When orthorhombic NbMo<sub>2</sub>Pt [Ama2] is calculated with r²SCAN+SOC (remark: doubtful: it includes the strain energy of another functional's geometry), the ΔH<sub>f</sub> is -0.24 eV atom⁻¹.

We ran LDA on trigonal Co<sub>3</sub>SiGe<sub>2</sub> [P-3m1] (remark: doubtful: it includes the strain energy of another functional's geometry) and found that its formation energy referenced to the Pm-3m phases of CoSi and CoGe is 26.83 meV atom⁻¹.

We ran r2SCAN on the (100) face of tetragonal CaIr<sub>2</sub>SiGe [P4/nmm] (t<sub>film</sub> = 6.2 Å) and found that its surface energy γ is 1.42 J/m².

We ran SevenNet-l3i5 (machine-learned potential) on Pb substituting for Hf (next to 2 C and 4 N) in Hf3CN2 [P4/mmm] (1 in 24) and found that its substitution energy is 7.13 eV.

When Se-site Sb (SbSe) (next to 3 W) in orthorhombic TaW<sub>3</sub>S<sub>4</sub>Se<sub>4</sub> [Pmm2] (site fraction 1/8) is calculated with PET-OMat-S (machine-learned potential) (remark: doubtful: it includes the strain energy of another functional's geometry), the substitution energy is 1.63 eV.

We ran HSE06 on tetragonal MgIrGe [P4/nmm] and found that its electronic DOS in a window of about ±0.2 eV centered on the Fermi energy is 0.347 states/eV per atom.

We ran MACE-MPA-0 (machine-learned potential) on a neutral Hg vacancy (VHg) in tetragonal Sn<sub>2</sub>HgS<sub>3</sub> [I4/mmm] (30 atoms per supercell, pure elements as reference) and found that its formation energy is -0.54 eV.

We ran HSE06 on the (100) surface of SrCa2Pd2 [P4/mbm] (15.8 Å film) (remark: doubtful: it includes the strain energy of another functional's geometry) and found that its surface energy γ is 0.63 J/m².

When tetragonal silver aluminum ditelluride (AgAlTe<sub>2</sub>) [I-42d] is calculated with evGW@r²SCAN, the computed largest gap near E<sub>F</sub> is 2.216 eV and the computed E<sub>gap</sub> (HOMO-LUMO) is 2.216 eV. Experimentally, AgAlTe2 (I-42d) has a band gap of 2.2 eV (chalcopyrite).

When the (001) face of orthorhombic HfMoGe [Pnma] (t<sub>film</sub> = 12.4 Å) is calculated with HSE06, the work function φ is 4.40 eV.

When Ni-site Ge (GeNi) (site 2 of 2) in rhombohedral ScSbNi<sub>2</sub>O<sub>6</sub> [R3] (site fraction 1/8) is calculated with PBEsol+DMFT, the largest persistent d-electron local moment in the paramagnet is 1.891 μ_B and the highest instantaneous on-site magnetic moment of the d electrons is 1.925 μ_B.

When the (100) surface of In4AlN5 [I-4m2] (5.1 Å film) is calculated with r2SCAN (remark: doubtful: the cells may differ in a second way, such as a distortion that only some of them made, so their differences needn't come from the stated change), the surface energy γ is 1.72 J/m².

We ran r²SCAN+rVV10 on the (10-10) face of hexagonal CoGa<sub>2</sub>Al<sub>6</sub> [P-62m] (t<sub>film</sub> = 5.9 Å) and found that its work function φ is 4.47 eV.

We ran AM05 on a neutral As vacancy (site 1 of 3) in In2Al3As3Sb2 [Imm2] (50-atom cell, from the pure elements) (remark: doubtful: it includes the strain energy of another functional's geometry) and found that its formation energy is 2.68 eV.

We ran r2SCAN on the (110) surface of Ti3Co2Cu [P4/mmm] (6.3 Å film) (remark: doubtful) and found that its total magnetic moment per atom is 0.04 μB/atom.

When a neutral Te vacancy (site 1 of 2) in Ge4SSeTe2 [R3m] (32-atom cell) is calculated with r2SCAN, the computed largest gap near E<sub>F</sub> is 0.462 eV and the computed E<sub>gap</sub> (HOMO-LUMO) is 0.462 eV.

We ran PBEsol on rhombohedral germanium (Ge) [R-3m] (remark: doubtful: the k-mesh, or the interpolation on it, may be too coarse) and found that its electronic DOS in a window of about ±0.4 eV centered on the Fermi energy is 0.527 states/eV per atom.

When the (110) face of orthorhombic MoPd<sub>2</sub> [Cmcm] (t<sub>film</sub> = 8.3 Å) is calculated with r²SCAN+rVV10, the electronic DOS in a window of about ±0.2 eV centered on the Fermi energy is 0.958 states/eV per atom.

We ran r2SCAN on MgLaRu [P31m] and found that its cell parameter a is 7.302 angstrom and its length of lattice vector c is 4.288 angstrom.

We ran r2SCAN on the (110) face of tetragonal ZrTiFe<sub>2</sub> [P4/mmm] (t<sub>film</sub> = 10.7 Å) (remark: doubtful) and found that its work function φ is 4.25 eV.

We ran PBEsol on monoclinic MnPd<sub>2</sub>Al<sub>4</sub> [C2/m] and found that its total magnetic moment per atom is 0.26 μB/atom.

We ran HSE06 on CrRu5Si4 [P4/mmm] (remark: not the ground state) and found that its total magnetic moment per atom is 0.26 μB/atom.

We ran r2SCAN on a (110) thin film of Hf<sub>2</sub>Au<sub>3</sub> (thickness of about 7 Å, with substitution of the outermost Au by Hg) and found that its work function φ is 4.11 eV.

We ran r2SCAN on a neutral O vacancy (VO) (site 7 of 8) in monoclinic CdZnO<sub>2</sub> [Cm] (32 atoms per supercell, pure elements as reference) and found that its formation energy is 2.53 eV.

When monoclinic InAl<sub>7</sub>PAs<sub>7</sub> [Cm] is calculated with r2SCAN, the cell parameter a is 13.96 angstrom, the cell parameter along the b axis is 8.059 angstrom and the length of lattice vector c is 6.992 angstrom.

When monoclinic CaGa<sub>4</sub>O<sub>7</sub> [C2/c] is calculated with LDA, the computed largest gap near E<sub>F</sub> is 2.627 eV and the computed E<sub>gap</sub> (HOMO-LUMO) is 2.627 eV.

We ran r2SCAN on monoclinic Mg<sub>2</sub>CdZn<sub>5</sub>O<sub>8</sub> [Pm] and found that its electron effective mass m* is 0.22 mₑ.

We ran r2SCAN on cubic VCrFe<sub>2</sub> [F-43m] (remark: doubtful) and found that its electronic DOS in a window of about ±0.4 eV centered on the Fermi energy is 0.833 states/eV per atom, its near-E<sub>F</sub> spin polarization is 49.62 % and its largest atomic spin magnetic moment is 2.522 μ_B.

We ran PBEsol on a neutral Al-on-Mo antisite defect (AlMo) in cubic WMo<sub>2</sub>Al [Fm-3m] (32 atoms per supercell) and found that its electronic DOS in a window of about ±0.4 eV centered on the Fermi energy is 0.850 states/eV per atom.

When Ga substituting for Mg in MgZn4S4Se [Imm2] (1 in 5) is calculated with HSE06 (remark: doubtful: the cell isn't fully relaxed), the computed largest gap near E<sub>F</sub> is 2.241 eV, the computed E<sub>gap</sub> (HOMO-LUMO) is 0.371 eV, the total spin moment m<sub>s</sub> of the cell is 1 μ_B and the largest atomic spin magnetic moment is 0.273 μ_B.

We ran PBEsol on O-site F (FO) (site 2 of 2) in a sheet of scandium oxyiodide (ScOI) (site fraction 1/8) and found that its work function φ is 3.57 eV.

When Hg substituting for Tl in Pd3TlH [Pm-3m] (1 in 7) is calculated with r2SCAN, the cell parameter a is 4.093 angstrom, the mean dopant-site bond length (CN = 12) is 2.897 angstrom and the relative change in volume per atom is -0.267 %.